r2SCAN+rVV10 predicts that the band of the antisymmetric Si-H stretch of SiH2 bonded to Ge and Si (one mode per cell) at the reacting site before the step SiH2* → SiH* + H* (bridging neighbouring atoms of two dimers in one row (Si and Ge)) on 2×1 Si(001) surface (clean except at the reaction site) (cell area 2.4 nm²) has a d_avg of the bonds involved in the stretching mode of 1.490 Å and a Cartesian interatomic force constant along the bond of 16.3 eV/Å². r2SCAN+rVV10 predicts that the band of the O-H stretch of OH bonded to Ru and Si (one mode per cell) at the reacting site after the step O-H* + Ru(EtCp)(dmpd) → O-Ru(EtCp)* + Hdmpd (dmpd = 2,4-dimethylpentadienyl) on α-cristobalite SiO2(101) with 4.9 single silanols per nm² (1.6 nm² cell) (remark: the product may have lower forms) has a d_avg of the bonds involved in the stretching mode of 0.963 Å and a Cartesian interatomic force constant along the bond of 48.9 eV/Å².